| formula | symmetry | case | method | remark | lowest charge state that is stable [e] |
|---|---|---|---|---|---|
| monoclinic arsenic triselenide | - | F at an interstitial site | HSE06 | a lower state may be missing; this method missed its lab check | -1 |
| zinc selenide (ZnSe) | - | Ni at an interstitial site | HSE06 | a lower state may be missing; a further charge may be stable; this method missed its lab check | 0.00 |
| InAl7N8 | Cm, no. 8 | Co at an interstitial site, an ordered alloy | HSE06 | a lower state may be missing; a charge may not be stable; this method missed its lab check | -1 |
| alpha-Si3N4 | P31c | In on Si's site, on the 6c site with 4 N neighbours at a mean 1.74 Å | HSE06 | the carriers may be the host's own; a charge may not be stable; not checked against measurements | -3 |